Computed values

AlN(10-10) with 1 ML OH atop surface Al and 1 ML H atop surface N (one per site), band of the antisymmetric deformation of CH3 bonded to N (12 modes per cell) at the reacting site after the step O-H* + Hf(NMe2)4 → O-Hf(NMe2)3* + HNMe2, cell area 0.9 nm² by DFT-PBEsol (remark: not checked against measurements; the product may have lower forms; rough, from few k-points) → sum of the two in-plane components of the infrared intensity per cell 76 km/mol
gaseous P(SiH3)3, name: tris(silyl)phosphine by binary-encounter-Bethe (BEB) theory on G0W0 levels//ωB97X-D3(BJ) (remark: this method missed its lab check) → total electron-impact ionization cross section at the peak 18.1 Å²